Bi3O2SeSCl [#129]
functional: r²SCAN+rVV10
density: 7.89 g/cm³
energy above competing phases: 17 meV/atom
cohesive energy: 3.59 eV/atom